{"compound": "A15 V3Si", "space_group": "Pm-3n, no. 223", "method": "rev-vdW-DF2", "shortest Si-V distance [Å]": 2.615, "shortest V-V distance [Å]": 2.339}